Computed values

| Compound | Space group | Case | Method | Remark | Electron work function [eV] |
|---|---|---|---|---|---|
| IrNi2 | I4/mmm | (001) surface, 5.1 Å thick film | HSE06 | - | 4.85 |
| WNiAl | Cmmm | (010) surface, 14.7 Å film | PBEsol | - | 4.49 |
| ScZr4N5 | - | (110) thin film, slab thickness ca. 10 Å, Miller indices {210} referred to the underlying cubic lattice | BEEF-vdW | - | 2.79 |
| CoAu2AgIn | P3m1 | (11-20) surface, 6.5 Å thick film | HSE06 | doubtful: the cells may differ in a second way, such as a distortion that only some of them made, so their differences needn't come from the stated change | 4.31 |
| MgYPt2 | P4/mmm | (110) surface, 9.8 Å thick film | BLYP | - | 2.96 |
| Hf4Fe | I4/m | (100) surface, 11.5 Å thick film | HISS | - | 3.65 |
| MgIrGe | P4/nmm | (100) surface, 6.1 Å thick film | HSE12 | - | 4.45 |
| Co2Pd2Ni3 | Imm2 | (100) surface, 3.9 Å film | r2SCAN | - | 4.42 |
| V8W | I4/mmm | (101) surface, 8.5 Å thick film | r2SCAN+D3(BJ) | - | 3.92 |
| NbRh4Al5 | P4/mmm | (110) surface, 6.3 Å thick film | r2SCAN+D3(BJ) | - | 4.63 |
| SrMgZn2Ge2 | P-3m1 | (11-20) surface, 10.7 Å thick film | LDA | - | 3.53 |
| Mg3AuAg2 | - | (101) thin film, film thickness ~9 Å, {310}-oriented with respect to the parent cubic axes, Cd in place of the outermost Ag | r2SCAN | - | 3.68 |